Calculated properties

compound	space group	theory	result
La4Ru2In5	P2/m	r2SCAN	reflectance (450 nm) 52 %; reflectance (550 nm) 56 %; reflectance (633 nm) 60 %; reflectance (650 nm) 61 %
Sc7Sb2Te2	Imm2, no. 44	r2SCAN	mean Bader basin volume (Sc) 15.1 Å³; mean Bader basin volume (Sb) 39.8 Å³; mean Bader basin volume (Te) 38.6 Å³
Y3PdSe2	Fddd	r2SCAN	mean Bader charge (Y) 1.75 e; mean Bader charge (Pd) -2.14 e; mean Bader charge (Se) -1.55 e
Zr2NiPdAu2In2	P-4m2	r2SCAN	bulk modulus 145 GPa
GdCrCl6	C2, no. 5	r2SCAN+U+rVV10	hole mass (at 12° from [101]) 1.9 m_e; hole mass (at 10° from [10−1]) 3.8 m_e; hole mass (along b) 35 m_e
BaPd(IO3)4	P1, no. 1	r2SCAN	electron density of states mass 8.4 m_e; effective density of conduction states at 300 K 6.1e+20 per cm³; distance to the next conduction band 0.71 eV; hole mass 14 m_e; hole density of states mass 11 m_e; effective density of valence states at 300 K 9.3e+20 per cm³
Sr2YPaN4	P2/m	r2SCAN	field gradient Vzz (Y) 6.27 ×10²¹ V/m²; field gradient's asymmetry (Y) 0.64; field gradient Vzz (Pa) 38.3 ×10²¹ V/m²; field gradient's asymmetry (Pa) 0.05
Y3ZnIn3	C2/m, no. 12	r2SCAN	states at the Fermi level per eV per atom of its element (Y 4d) 0.77; states at the Fermi level per eV per atom of its element (Zn 3d) 0.011; states at the Fermi level per eV per atom of its element (In 5s) 0.014; states at the Fermi level per eV per atom of its element (In 5p) 0.24
C20H36I2N4NiO2	P-1, no. 2	r2SCAN+rVV10	mean Bader charge (N) -1.33 e; mean Bader charge (H) 0.03 e; mean Bader charge (Ni) 0.54 e; mean Bader charge (C) 0.34 e; mean Bader charge (O) -1.14 e; mean Bader charge (I) -0.43 e
La4NiRh2	Fdd2, no. 43	r2SCAN	nearest neighbours (La–Rh) 2.84 Å; nearest neighbours (La–Ni) 2.85 Å
Ir4InSb12	Im-3, no. 204	r2SCAN	interband ε2 (3 eV) 31; interband ε2 (5 eV) 11
ErPdSn	P-62m, no. 189	r2SCAN	colour CIELAB (L*) 75; colour CIELAB (a*) 5; colour CIELAB (b*) 6; colour CIELAB (C*) 8